Task: estimate the r2SCAN on r2SCAN+rVV10 geometries result for a surface Ir atom (bonded to 9 Ir, and to Al of the adsorbate; level with the adsorbate-free surface's top heavy atom) beside intact adsorbed Al(NMe2)3 on clean Ir(111) (coverage 0.98 per nm²).
Answer: initial-state Bader charge of Ir (no core hole) -0.57 e and atoms-in-molecules (AIM) charge on Ir with the core vacancy present and its charge counted -0.67 e